Calculated properties

Compound; Space group; System; lab value; Functional; Remark; Result
I2Lu2Pb; R-3m; (0001) plane strained biaxially by -0.75%; -; r2SCAN+D3(BJ); -; out-of-plane strain normal to (0001) 0.518 %
beta-cristobalite silica; I-42d; -; SiO2 (α quartz, P3121): formation enthalpy -911 kJ/mol (298.15 K); LDA; -; formation energy from the elements -3.14 eV/atom
CsScSe2; R3m; -; -; PBEsol; doubtful; harmonic mean of the directional hole effective masses 0.424 mₑ
Cs2CaCdP2; P-4m2; -; -; PBEsol; -; formation energy from the elements -0.64 eV/atom
WC-type zirconium monosulfide; P-6m2; -; -; r2SCAN+SOC; -; electronic density of states near the Fermi level (within about 0.2 eV) 0.082 states/eV per atom
strontium orthogermanate (Sr2GeO4); I4/mmm; -; -; r2SCAN+D3(BJ)-ATM; -; theoretical Eg (direct) 4.033 eV
LaPdSi; I4_1md; +1.5% uniaxial strain parallel to [110]; -; PET-OMat-S (machine-learned potential); -; average volume per atom 22.6 Å³ per atom
AuInMg; F-43m; -; -; HISS; -; "stiffness matrix element C44 22.45 GPa; Poisson's ratio (Hill) 0.362; longitudinal sound velocity vl (polycrystalline) 3.478 km/s; polycrystalline transverse sound velocity 1.616 km/s; ΘD (elastic) 192.0 K"
Pd4GeSi; P4mm; -; -; HSE06; -; bulk modulus 168 GPa
Cs2I4InNa; P2/m; (001) plane strained biaxially by +1%; -; PBEsol; -; average volume per atom 45.6 Å³ per atom
C3Ca3Se; P-6m2; -2.25% uniaxial strain parallel to [0001]; -; SG4; without LO-TO splitting; highest optical phonon frequency at Γ 1735 cm⁻¹
HfO8SiTi2; Cmm2; at 4.5 GPa; -; PBEsol; -; theoretical E_gap 1.72 eV